Crystal & Symmetry & Method & Magnetic moment [μ_B/atom] \\
\hline
α-Bi2O2(SeO3) & Aem2 & r²SCAN & 0.00 \\